crystal; system; theory; remark; activation energy for long-range migration out of the deepest trap site, charge +1 [eV]
a-InGaZnO4:H_i; independent structural model 8 with 168 atoms; HISS; "a learned potential made the glass; the activation energy is too high, to judge by measurements; corrected for the glass's own relaxation"; 1.53